| Compound | Symmetry | Theory | Result |
|---|---|---|---|
| Na2CaPuCl8 | P2/m | HSE06 | calculated least direct gap 1.99 eV |
| TlAsH2Cl8 | P-1 | r2SCAN+rVV10 | volume 23.6 Å³ per atom |
| Sc2Ni2Rh4C | I4/mmm | r2SCAN | bulk modulus 205 GPa |
| Rb3TlCu2F9 | P-3m1 | r2SCAN | nearest neighbours (Cu–F) 2.00 Å; nearest neighbours (Tl–F) 2.34 Å; nearest neighbours (Rb–F) 2.96 Å |
| CaRhF6 | C2/m | r2SCAN | Neel temperature 1.6 K; mean field temperature 4.7 K; Curie Weiss temperature -3.5 K |
| Na3Cr2TiS6 | C2/m | r2SCAN | electron effective mass 1.90 electron masses |
| Pd3Sn2S2 | I2_13 | r2SCAN | plasma frequency 2.07 eV; rms Fermi velocity 2.95 ×10⁵ m/s; resistivity times mean free path 38.0 ×10⁻¹⁶ Ω m² |
| Cs2PaSI5 | I4mm | r2SCAN+rVV10 shifted to the HSE06 gap | refractive index at 589 nm (across c) 2.11; refractive index at 589 nm (along c) 2.14 |